In dangling bond (backed by two P and one O) with Ge in place of the In near the interface of Al2O3 on In-terminated InP(001), 0.4 Å into the InP from interface 1, the upper cation-terminated (001) face of InP against Al2O3
functional: HSE06
remark: one site in one model; shallow levels aren't counted
stable charge across the gap of InP: 0.00 e